Relaxed structures from a DFT study of Ni at the coincidence interface of Rh(111) with Ta-terminated WC-type TaN(0001)

They can include metastable forms and reference structures, such as a clean host or a free molecule. Learned potentials proposed many of the starting structures, and made any amorphous part.

A slab (N39NiRh96Ta52, net moment 5.9 μB), relaxed in r2SCAN with the first 42 atoms held:
188
Lattice="10.7495 0 0 -5.3747 9.3093 0 0 0 34.85" pbc="T T F"
N 0.803 2.876 13.643
N 3.677 3.555 13.647
N -1.272 5.027 13.647
N 1.627 5.719 13.626
N 4.501 6.427 13.643
N -0.423 7.855 13.643
N 2.477 8.576 13.647
N 10.725 0.002 13.669
N 2.876 0.699 13.669
N 5.783 1.403 13.678
N 8.663 2.167 13.678
N 6.561 4.279 13.678
N -3.345 7.148 13.669
Ta 4.581 0.181 15.133
Ta 7.5 0.917 15.143
Ta -0.427 1.738 15.133
Ta 2.408 2.373 15.134
Ta 5.281 3.034 15.143
Ta 8.224 3.897 15.143
Ta 0.376 4.587 15.11
Ta 3.234 5.202 15.11
Ta 6.103 5.931 15.133
Ta -1.661 6.716 15.134
Ta 1.272 7.369 15.11
Ta 4.135 8.069 15.134
Ta -3.747 8.822 15.115
Rh 1.627 5.719 17.247
Rh 1.612 1.021 17.314
Rh 0.365 3.272 17.317
Rh 3.107 3.513 17.302
Rh -1.023 5.542 17.302
Rh 4.377 5.85 17.317
Rh 0.139 8.036 17.317
Rh -2.434 8.082 17.314
Rh 2.798 8.104 17.302
Rh 5.704 8.055 17.314
Rh 9.627 0.943 17.37
Rh 4.24 1.18 17.37
Rh 7.139 5.726 17.37
Rh 6.875 1.106 17.512
Rh 8.373 3.261 17.512
Rh 5.757 3.482 17.512
Ni -2.093 8.348 4.778
Ta 4.563 0.272 6.491
Ta 7.412 0.95 6.51
Ta -0.442 1.656 6.509
Ta 2.45 2.392 6.489
Ta 5.348 3.099 6.512
Ta 8.246 3.81 6.509
Ta 0.391 4.522 6.507
Ta 3.282 5.241 6.505
Ta 6.164 5.946 6.491
Ta -1.664 6.616 6.489
Ta 1.229 7.387 6.487
Ta 4.103 8.104 6.51
Ta -3.806 8.836 6.491
N 2.866 0.712 7.954
N 5.778 1.438 7.982
N 8.656 2.139 7.975
N 0.801 2.856 7.967
N 3.694 3.572 7.967
N 6.586 4.286 7.971
N -1.263 4.982 7.978
N 1.63 5.719 7.964
N 4.52 6.433 7.967
N -3.34 7.146 7.954
N -0.434 7.867 7.951
N 2.456 8.584 7.967
N 5.328 9.306 7.98
Ta 4.522 0.229 9.364
Ta 7.417 0.947 9.376
Ta -0.44 1.663 9.374
Ta 2.455 2.374 9.364
Ta 5.349 3.094 9.376
Ta 8.241 3.81 9.376
Ta 0.388 4.525 9.368
Ta 3.281 5.241 9.367
Ta 6.175 5.959 9.367
Ta -1.681 6.675 9.362
Ta 1.213 7.391 9.36
Ta 4.107 8.106 9.372
Ta -3.747 8.822 9.365
N 2.87 0.704 10.805
N 5.764 1.421 10.814
N 8.655 2.143 10.814
N 0.802 2.854 10.805
N 3.695 3.565 10.806
N 6.585 4.286 10.813
N -1.272 5.005 10.806
N 1.627 5.72 10.797
N 4.522 6.435 10.805
N -3.336 7.151 10.805
N -0.441 7.868 10.799
N 2.457 8.587 10.806
N 5.35 9.302 10.812
Ta 4.528 0.224 12.248
Ta 2.456 2.373 12.245
Ta 0.384 4.53 12.236
Ta 3.279 5.237 12.236
Ta 6.167 5.955 12.249
Ta -1.685 6.675 12.244
Ta 1.218 7.391 12.235
Ta 4.111 8.109 12.247
Ta -3.747 8.822 12.248
Ta 7.422 0.948 12.257
Ta -0.438 1.67 12.251
Ta 5.347 3.086 12.257
Ta 8.236 3.815 12.257
Rh 0.276 0.277 19.592
Rh 2.966 0.302 19.591
Rh 5.604 0.266 19.64
Rh 8.29 0.278 19.634
Rh -1.011 2.58 19.64
Rh 1.669 2.636 19.6
Rh 4.334 2.671 19.633
Rh -2.364 4.9 19.634
Rh 0.315 4.92 19.601
Rh 2.976 4.982 19.601
Rh 5.667 5.004 19.64
Rh -1.062 7.226 19.601
Rh -3.732 7.27 19.592
Rh 1.592 7.257 19.601
Rh 4.278 7.296 19.6
Rh 7.003 2.616 19.703
Rh 0.303 1.826 21.802
Rh 2.979 1.843 21.803
Rh 5.648 1.842 21.83
Rh 8.35 1.829 21.829
Rh -1.041 4.147 21.812
Rh 1.644 4.165 21.799
Rh 4.325 4.193 21.812
Rh 7.011 4.176 21.83
Rh -2.403 6.488 21.803
Rh 0.275 6.483 21.799
Rh 2.967 6.509 21.799
Rh 5.662 6.518 21.802
Rh -3.746 8.822 21.792
Rh -1.081 8.813 21.802
Rh 1.602 8.817 21.812
Rh 4.309 8.826 21.803
Rh 1.634 1.063 24.012
Rh 4.312 1.057 24.011
Rh 7.003 1.06 24.013
Rh 9.701 1.063 24.01
Rh 0.295 3.391 24.007
Rh 2.976 3.393 24.005
Rh 5.659 3.396 24.013
Rh 8.354 3.392 24.013
Rh -1.057 5.717 24.005
Rh 1.63 5.719 23.997
Rh 4.314 5.726 24.007
Rh 7.002 5.727 24.011
Rh -2.404 8.044 24.012
Rh 0.282 8.04 24.007
Rh 2.971 8.047 24.005
Rh 5.66 8.05 24.012
Rh 0.286 0.289 26.194
Rh 2.971 0.287 26.194
Rh 5.658 0.287 26.188
Rh 8.348 0.289 26.187
Rh -1.057 2.616 26.187
Rh 1.631 2.615 26.19
Rh 4.315 2.614 26.187
Rh 7.003 2.616 26.187
Rh -2.404 4.945 26.187
Rh 0.285 4.942 26.187
Rh 2.971 4.944 26.186
Rh 5.658 4.945 26.188
Rh -3.748 7.272 26.194
Rh -1.062 7.269 26.19
Rh 1.627 7.27 26.187
Rh 4.314 7.274 26.189
Rh 0.29 1.842 28.344
Rh 2.979 1.839 28.345
Rh 5.664 1.839 28.341
Rh 8.351 1.841 28.342
Rh -1.055 4.167 28.341
Rh 1.634 4.168 28.34
Rh 4.32 4.168 28.341
Rh 7.006 4.168 28.342
Rh -2.401 6.493 28.345
Rh 0.288 6.493 28.34
Rh 2.975 6.496 28.34
Rh 5.661 6.495 28.345
Rh -3.743 8.822 28.349
Rh -1.054 8.82 28.345
Rh 1.631 8.822 28.341
Rh 4.319 8.824 28.345

A slab (N39NiRh95Ta52, net moment 9.5 μB), relaxed in r2SCAN with the first 42 atoms held:
187
Lattice="10.7495 0 0 -5.3747 9.3093 0 0 0 34.85" pbc="T T F"
N 0.803 2.876 13.643
N 3.677 3.555 13.647
N -1.272 5.027 13.647
N 1.627 5.719 13.626
N 4.501 6.427 13.643
N -0.423 7.855 13.643
N 2.477 8.576 13.647
N 10.725 0.002 13.669
N 2.876 0.699 13.669
N 5.783 1.403 13.678
N 8.663 2.167 13.678
N 6.561 4.279 13.678
N -3.345 7.148 13.669
Ta 4.581 0.181 15.133
Ta 7.5 0.917 15.143
Ta -0.427 1.738 15.133
Ta 2.408 2.373 15.134
Ta 5.281 3.034 15.143
Ta 8.224 3.897 15.143
Ta 0.376 4.587 15.11
Ta 3.234 5.202 15.11
Ta 6.103 5.931 15.133
Ta -1.661 6.716 15.134
Ta 1.272 7.369 15.11
Ta 4.135 8.069 15.134
Ta -3.747 8.822 15.115
Rh 1.627 5.719 17.247
Rh 1.612 1.021 17.314
Rh 0.365 3.272 17.317
Rh 3.107 3.513 17.302
Rh -1.023 5.542 17.302
Rh 4.377 5.85 17.317
Rh 0.139 8.036 17.317
Rh -2.434 8.082 17.314
Rh 2.798 8.104 17.302
Rh 5.704 8.055 17.314
Rh 9.627 0.943 17.37
Rh 4.24 1.18 17.37
Rh 7.139 5.726 17.37
Rh 6.875 1.106 17.512
Rh 8.373 3.261 17.512
Rh 5.757 3.482 17.512
Ta 4.521 0.229 6.504
Ta 7.415 0.946 6.505
Ta -0.44 1.661 6.504
Ta 2.454 2.376 6.503
Ta 5.349 3.093 6.505
Ta 8.241 3.809 6.505
Ta 0.386 4.525 6.5
Ta 3.282 5.241 6.5
Ta 6.175 5.957 6.504
Ta -1.681 6.674 6.503
Ta 1.214 7.391 6.5
Ta 4.108 8.107 6.503
Ta -3.748 8.822 6.505
N 2.868 0.705 7.97
N 5.762 1.422 7.971
N 8.656 2.139 7.971
N 0.8 2.854 7.968
N 3.695 3.569 7.968
N 6.588 4.287 7.971
N -1.269 5.003 7.968
N 1.627 5.719 7.964
N 4.522 6.436 7.968
N -3.335 7.152 7.97
N -0.441 7.868 7.968
N 2.455 8.585 7.968
N 5.349 9.301 7.97
Ta 4.522 0.228 9.37
Ta 7.417 0.946 9.371
Ta -0.44 1.663 9.37
Ta 2.455 2.376 9.367
Ta 5.348 3.092 9.371
Ta 8.241 3.81 9.371
Ta 0.386 4.526 9.363
Ta 3.281 5.241 9.363
Ta 6.174 5.958 9.37
Ta -1.682 6.674 9.367
Ta 1.215 7.391 9.363
Ta 4.109 8.107 9.367
Ta -3.748 8.822 9.37
N 2.87 0.704 10.811
N 5.765 1.421 10.813
N 8.655 2.143 10.812
N 0.8 2.855 10.804
N 3.696 3.566 10.805
N 6.585 4.285 10.813
N -1.272 5.005 10.805
N 1.627 5.719 10.796
N 4.521 6.435 10.804
N -3.337 7.151 10.811
N -0.44 7.867 10.804
N 2.458 8.588 10.805
N 5.349 9.303 10.811
Ta -0.439 1.67 12.25
Ta 2.456 2.373 12.246
Ta 0.384 4.53 12.235
Ta 3.279 5.237 12.235
Ta -1.685 6.675 12.246
Ta 1.219 7.391 12.235
Ta 4.111 8.11 12.246
Ta 4.528 0.224 12.25
Ta 7.423 0.948 12.256
Ta 5.347 3.086 12.256
Ta 8.236 3.815 12.256
Ta 6.167 5.955 12.25
Ta -3.748 8.822 12.251
Rh 0.276 0.277 19.595
Rh 2.966 0.301 19.589
Rh 5.604 0.264 19.639
Rh 8.291 0.276 19.632
Rh -1.009 2.579 19.638
Rh 1.668 2.636 19.598
Rh 4.331 2.668 19.637
Rh -2.363 4.9 19.632
Rh 0.315 4.919 19.6
Rh 2.975 4.982 19.599
Rh 5.666 5.008 19.644
Rh -1.062 7.225 19.599
Rh -3.731 7.271 19.589
Rh 1.593 7.256 19.6
Rh 4.277 7.296 19.598
Rh 7.008 2.612 19.706
Rh 0.303 1.823 21.805
Rh 2.978 1.843 21.802
Rh 5.648 1.842 21.827
Rh 8.351 1.828 21.831
Rh -1.04 4.146 21.811
Rh 1.644 4.164 21.797
Rh 4.325 4.192 21.808
Rh 7.01 4.176 21.826
Rh -2.403 6.487 21.801
Rh 0.275 6.483 21.797
Rh 2.967 6.51 21.797
Rh 5.662 6.519 21.802
Rh -3.748 8.823 21.794
Rh -1.081 8.813 21.801
Rh 1.603 8.817 21.811
Rh 4.312 8.827 21.805
Rh 1.627 1.059 24.024
Rh 4.311 1.057 24.006
Rh 7.005 1.06 24.008
Rh 9.709 1.059 24.023
Rh 0.295 3.384 24.005
Rh 2.976 3.391 24
Rh 5.659 3.396 24.01
Rh 8.355 3.391 24.009
Rh -1.056 5.717 24.002
Rh 1.63 5.719 23.994
Rh 4.315 5.727 24.002
Rh 7.001 5.728 24.006
Rh -2.41 8.047 24.011
Rh 0.282 8.039 24.004
Rh 2.978 8.051 24.003
Rh 5.661 8.059 24.024
Ni 0.287 0.289 26.203
Rh 2.965 0.288 26.189
Rh 5.659 0.286 26.181
Rh 8.354 0.289 26.182
Rh -1.054 2.611 26.182
Rh 1.63 2.609 26.184
Rh 4.316 2.615 26.177
Rh 7.003 2.617 26.177
Rh -2.402 4.946 26.18
Rh 0.286 4.941 26.186
Rh 2.972 4.945 26.18
Rh 5.658 4.944 26.177
Rh -3.752 7.277 26.189
Rh -1.063 7.27 26.19
Rh 1.629 7.271 26.186
Rh 4.319 7.279 26.184
Rh 0.29 1.817 28.299
Rh 2.98 1.84 28.333
Rh 5.664 1.839 28.333
Rh 8.35 1.842 28.33
Rh -1.055 4.163 28.336
Rh 1.633 4.164 28.335
Rh 4.32 4.168 28.333
Rh 7.006 4.167 28.334
Rh -2.404 6.496 28.34
Rh 0.288 6.493 28.338
Rh 2.977 6.498 28.335
Rh 5.66 6.493 28.333
Rh -3.764 8.834 28.305
Rh -1.058 8.821 28.34
Rh 1.635 8.822 28.336
Rh 4.34 8.836 28.3

A slab (N39NiRh95Ta52, net moment 3 μB), relaxed in r2SCAN with the first 42 atoms held:
187
Lattice="10.7495 0 0 -5.3747 9.3093 0 0 0 34.85" pbc="T T F"
N 0.803 2.876 13.643
N 3.677 3.555 13.647
N -1.272 5.027 13.647
N 1.627 5.719 13.626
N 4.501 6.427 13.643
N -0.423 7.855 13.643
N 2.477 8.576 13.647
N 10.725 0.002 13.669
N 2.876 0.699 13.669
N 5.783 1.403 13.678
N 8.663 2.167 13.678
N 6.561 4.279 13.678
N -3.345 7.148 13.669
Ta 4.581 0.181 15.133
Ta 7.5 0.917 15.143
Ta -0.427 1.738 15.133
Ta 2.408 2.373 15.134
Ta 5.281 3.034 15.143
Ta 8.224 3.897 15.143
Ta 0.376 4.587 15.11
Ta 3.234 5.202 15.11
Ta 6.103 5.931 15.133
Ta -1.661 6.716 15.134
Ta 1.272 7.369 15.11
Ta 4.135 8.069 15.134
Ta -3.747 8.822 15.115
Rh 1.627 5.719 17.247
Rh 1.612 1.021 17.314
Rh 0.365 3.272 17.317
Rh 3.107 3.513 17.302
Rh -1.023 5.542 17.302
Rh 4.377 5.85 17.317
Rh 0.139 8.036 17.317
Rh -2.434 8.082 17.314
Rh 2.798 8.104 17.302
Rh 5.704 8.055 17.314
Rh 9.627 0.943 17.37
Rh 4.24 1.18 17.37
Rh 7.139 5.726 17.37
Rh 6.875 1.106 17.512
Rh 8.373 3.261 17.512
Rh 5.757 3.482 17.512
Ni 5.761 1.423 4.732
Ta 4.507 0.214 6.491
Ta 7.436 0.94 6.491
Ta -0.434 1.664 6.506
Ta 2.454 2.377 6.497
Ta 5.342 3.113 6.491
Ta 8.242 3.809 6.5
Ta 0.386 4.525 6.5
Ta 3.276 5.245 6.503
Ta 6.175 5.96 6.507
Ta -1.682 6.667 6.505
Ta 1.214 7.39 6.495
Ta 4.111 8.106 6.505
Ta -3.75 8.821 6.507
N 2.857 0.705 7.972
N 5.762 1.422 7.957
N 8.667 2.144 7.973
N 0.806 2.854 7.963
N 3.685 3.576 7.97
N 6.593 4.296 7.974
N -1.271 4.998 7.964
N 1.624 5.724 7.96
N 4.521 6.437 7.97
N -3.336 7.151 7.972
N -0.442 7.856 7.969
N 2.461 8.576 7.97
N 5.35 9.3 7.972
Ta 4.523 0.228 9.368
Ta 7.417 0.946 9.369
Ta -0.439 1.663 9.371
Ta 2.455 2.377 9.367
Ta 5.348 3.092 9.369
Ta 8.241 3.809 9.371
Ta 0.386 4.526 9.363
Ta 3.281 5.241 9.364
Ta 6.174 5.957 9.372
Ta -1.682 6.674 9.369
Ta 1.214 7.391 9.362
Ta 4.108 8.108 9.37
Ta -3.747 8.822 9.373
N 2.87 0.705 10.811
N 5.765 1.421 10.809
N 8.656 2.142 10.813
N 0.801 2.855 10.804
N 3.696 3.566 10.805
N 6.586 4.284 10.813
N -1.272 5.003 10.805
N 1.626 5.72 10.796
N 4.521 6.435 10.806
N -3.337 7.151 10.812
N -0.44 7.867 10.804
N 2.457 8.588 10.806
N 5.349 9.303 10.812
Ta 4.528 0.224 12.249
Ta 2.456 2.373 12.246
Ta 0.384 4.53 12.235
Ta 3.279 5.237 12.236
Ta -1.685 6.675 12.246
Ta 1.219 7.391 12.235
Ta 4.111 8.11 12.247
Ta 7.423 0.948 12.254
Ta -0.439 1.67 12.25
Ta 5.347 3.086 12.254
Ta 8.236 3.814 12.256
Ta 6.167 5.955 12.251
Ta -3.747 8.822 12.251
Rh 0.276 0.277 19.592
Rh 2.966 0.302 19.592
Rh 5.604 0.266 19.639
Rh 8.29 0.278 19.632
Rh -1.011 2.579 19.637
Rh 1.669 2.637 19.598
Rh 4.334 2.672 19.631
Rh -2.364 4.899 19.634
Rh 0.315 4.919 19.599
Rh 2.976 4.981 19.599
Rh 5.668 5.005 19.641
Rh -1.062 7.226 19.601
Rh -3.732 7.27 19.606
Rh 1.592 7.257 19.598
Rh 4.277 7.297 19.6
Rh 7.003 2.615 19.702
Rh 0.304 1.829 21.799
Rh 2.98 1.846 21.8
Rh 5.648 1.843 21.827
Rh 8.351 1.83 21.827
Rh -1.038 4.146 21.809
Rh 1.645 4.165 21.803
Rh 4.323 4.191 21.809
Rh 7.012 4.177 21.828
Rh -2.399 6.486 21.811
Rh 0.278 6.481 21.796
Rh 2.964 6.509 21.795
Rh 5.658 6.515 21.811
Rh -3.746 8.827 21.8
Rh -1.08 8.813 21.8
Rh 1.602 8.817 21.809
Rh 4.31 8.826 21.8
Rh 1.635 1.064 24.003
Rh 4.311 1.059 24.007
Rh 7.003 1.06 24.009
Rh 9.703 1.066 24.006
Rh 0.3 3.395 24.01
Rh 2.971 3.396 24.008
Rh 5.657 3.396 24.009
Rh 8.357 3.392 24.009
Rh -1.057 5.717 23.996
Rh 1.63 5.715 24
Rh 4.314 5.727 23.999
Rh 7.002 5.723 24.018
Rh -2.401 8.046 24.02
Rh 0.283 8.037 24.003
Rh 2.971 8.046 24
Rh 5.657 8.052 24.019
Rh 0.293 0.297 26.183
Rh 2.966 0.294 26.184
Rh 5.659 0.288 26.178
Rh 8.35 0.289 26.176
Rh -1.043 2.624 26.183
Rh 1.632 2.649 26.233
Rh 4.303 2.623 26.183
Rh 7.004 2.617 26.177
Rh -2.396 4.947 26.176
Rh 0.314 4.927 26.229
Rh 2.945 4.93 26.23
Rh 5.65 4.948 26.176
Rh -3.748 7.273 26.189
Rh -1.059 7.261 26.178
Rh 1.628 7.256 26.182
Rh 4.312 7.266 26.179
Rh 0.272 1.817 28.32
Rh 2.993 1.811 28.32
Rh 5.663 1.838 28.336
Rh 8.351 1.842 28.336
Rh -1.089 4.168 28.315
Rh 4.351 4.166 28.315
Rh 7.005 4.168 28.334
Rh -2.399 6.494 28.336
Rh 0.273 6.521 28.314
Rh 2.99 6.525 28.316
Rh 5.657 6.493 28.336
Rh -3.744 8.826 28.34
Rh -1.055 8.82 28.337
Rh 1.631 8.823 28.335
Rh 4.318 8.826 28.338

A slab (N39NiRh95Ta52, net moment 9.9 μB), relaxed in r2SCAN with the first 42 atoms held:
187
Lattice="10.7495 0 0 -5.3747 9.3093 0 0 0 34.85" pbc="T T F"
N 0.803 2.876 13.643
N 3.677 3.555 13.647
N -1.272 5.027 13.647
N 1.627 5.719 13.626
N 4.501 6.427 13.643
N -0.423 7.855 13.643
N 2.477 8.576 13.647
N 10.725 0.002 13.669
N 2.876 0.699 13.669
N 5.783 1.403 13.678
N 8.663 2.167 13.678
N 6.561 4.279 13.678
N -3.345 7.148 13.669
Ta 4.581 0.181 15.133
Ta 7.5 0.917 15.143
Ta -0.427 1.738 15.133
Ta 2.408 2.373 15.134
Ta 5.281 3.034 15.143
Ta 8.224 3.897 15.143
Ta 0.376 4.587 15.11
Ta 3.234 5.202 15.11
Ta 6.103 5.931 15.133
Ta -1.661 6.716 15.134
Ta 1.272 7.369 15.11
Ta 4.135 8.069 15.134
Ta -3.747 8.822 15.115
Rh 1.627 5.719 17.247
Rh 1.612 1.021 17.314
Rh 0.365 3.272 17.317
Rh 3.107 3.513 17.302
Rh -1.023 5.542 17.302
Rh 4.377 5.85 17.317
Rh 0.139 8.036 17.317
Rh -2.434 8.082 17.314
Rh 2.798 8.104 17.302
Rh 5.704 8.055 17.314
Rh 9.627 0.943 17.37
Rh 4.24 1.18 17.37
Rh 7.139 5.726 17.37
Rh 6.875 1.106 17.512
Rh 8.373 3.261 17.512
Rh 5.757 3.482 17.512
Ta 4.521 0.229 6.504
Ta 7.415 0.946 6.505
Ta -0.44 1.661 6.504
Ta 2.454 2.376 6.503
Ta 5.349 3.093 6.505
Ta 8.241 3.809 6.505
Ta 0.386 4.525 6.5
Ta 3.281 5.241 6.5
Ta 6.175 5.957 6.504
Ta -1.681 6.674 6.503
Ta 1.214 7.391 6.5
Ta 4.108 8.107 6.503
Ta -3.748 8.822 6.504
N 2.868 0.705 7.97
N 5.762 1.422 7.971
N 8.656 2.139 7.971
N 0.8 2.854 7.968
N 3.695 3.569 7.968
N 6.588 4.287 7.971
N -1.269 5.003 7.968
N 1.627 5.719 7.964
N 4.522 6.436 7.968
N -3.335 7.152 7.97
N -0.441 7.868 7.968
N 2.455 8.585 7.968
N 5.349 9.301 7.97
Ta 4.522 0.228 9.37
Ta 7.417 0.946 9.371
Ta -0.44 1.663 9.37
Ta 2.455 2.376 9.367
Ta 5.348 3.092 9.371
Ta 8.241 3.81 9.371
Ta 0.386 4.526 9.363
Ta 3.281 5.241 9.363
Ta 6.174 5.958 9.37
Ta -1.682 6.674 9.367
Ta 1.215 7.391 9.363
Ta 4.109 8.107 9.367
Ta -3.747 8.822 9.37
N 2.87 0.704 10.811
N 5.765 1.421 10.813
N 8.655 2.143 10.812
N 0.8 2.855 10.804
N 3.696 3.566 10.805
N 6.585 4.285 10.812
N -1.272 5.005 10.805
N 1.627 5.719 10.796
N 4.521 6.435 10.804
N -3.337 7.151 10.811
N -0.44 7.867 10.804
N 2.458 8.588 10.805
N 5.349 9.303 10.81
Ta -0.439 1.67 12.25
Ta 2.456 2.373 12.246
Ta 0.384 4.53 12.235
Ta 3.279 5.237 12.235
Ta -1.685 6.675 12.246
Ta 1.219 7.391 12.235
Ta 4.111 8.11 12.246
Ta 4.528 0.224 12.25
Ta 7.423 0.948 12.256
Ta 5.347 3.086 12.256
Ta 8.236 3.815 12.256
Ta 6.167 5.955 12.25
Ta -3.748 8.822 12.251
Rh 0.276 0.276 19.592
Rh 2.965 0.301 19.591
Rh 5.603 0.265 19.641
Rh 8.29 0.277 19.634
Rh -1.012 2.579 19.639
Rh 1.668 2.636 19.599
Rh 4.333 2.671 19.632
Rh -2.365 4.9 19.634
Rh 0.314 4.919 19.6
Rh 2.976 4.981 19.6
Rh 5.667 5.005 19.641
Rh -1.063 7.225 19.601
Rh -3.733 7.27 19.598
Rh 1.591 7.256 19.6
Rh 4.278 7.296 19.6
Rh 7.002 2.616 19.703
Rh 0.302 1.826 21.8
Rh 2.978 1.844 21.8
Rh 5.647 1.842 21.829
Rh 8.35 1.829 21.829
Rh -1.041 4.146 21.81
Rh 1.643 4.164 21.801
Rh 4.323 4.191 21.809
Rh 7.01 4.175 21.829
Rh -2.403 6.487 21.809
Rh 0.275 6.482 21.797
Rh 2.965 6.509 21.796
Rh 5.66 6.517 21.808
Rh -3.748 8.823 21.798
Rh -1.082 8.813 21.802
Rh 1.601 8.817 21.811
Rh 4.308 8.825 21.802
Rh 1.633 1.06 24.005
Rh 4.31 1.057 24.009
Rh 7.001 1.06 24.013
Rh 9.701 1.063 24.009
Rh 0.294 3.391 24.005
Rh 2.975 3.393 24.003
Rh 5.657 3.396 24.012
Rh 8.353 3.392 24.011
Rh -1.061 5.718 23.998
Rh 1.629 5.718 23.996
Rh 4.315 5.728 23.999
Rh 7.001 5.726 24.015
Rh -2.405 8.044 24.017
Rh 0.28 8.038 24.006
Rh 2.97 8.046 24.003
Rh 5.658 8.05 24.016
Rh 0.289 0.293 26.194
Rh 2.967 0.29 26.195
Rh 5.655 0.286 26.186
Rh 8.349 0.287 26.185
Rh -1.054 2.618 26.185
Rh 1.63 2.627 26.196
Rh 4.31 2.617 26.185
Rh 7.002 2.618 26.186
Rh -2.4 4.946 26.188
Rh 0.295 4.936 26.193
Rh 2.961 4.938 26.193
Rh 5.652 4.946 26.188
Rh -3.75 7.272 26.202
Rh -1.062 7.264 26.19
Rh 1.626 7.265 26.184
Rh 4.312 7.268 26.191
Rh 5.66 1.84 28.34
Rh 8.352 1.843 28.34
Rh 0.294 1.857 28.34
Rh 2.972 1.853 28.341
Rh -1.041 4.165 28.336
Ni 1.633 4.168 28.322
Rh 4.304 4.165 28.336
Rh 7.005 4.166 28.342
Rh -2.397 6.491 28.349
Rh 0.296 6.481 28.335
Rh 2.964 6.484 28.336
Rh 5.654 6.492 28.348
Rh -1.055 8.82 28.345
Rh 1.63 8.818 28.34
Rh 4.316 8.825 28.346
Rh -3.745 8.828 28.353
